DFT results

| formula | space group | case | functional | result |
|---|---|---|---|---|
| AgZnInSe3(0 1 0) slab | Cm | t_film = 6.2 Å | BEEF-vdW | calculated lowest direct bandgap 1.197 eV |
| Tl4ZrTe4(1 1 0) slab | C2/m | t_film = 12.1 Å | GGA-PBEsol | E_vac − E_VBM 4.59 eV |
| Cu2HfP2(11-20) slab | P-3m1 | t_film = 9.4 Å | GGA-PBEsol | E_vac − EF 4.45 eV |
| MnGa3 | Fmmm | - | r2SCAN meta-GGA | lattice parameter a 5.446 Å; length of lattice vector b 5.411 Å; c-axis length 8.373 Å; density 7.110 g/cc; mean NN distance 2.705 Å; average distance between Ga and its 12 nearest neighbours 2.798 Å |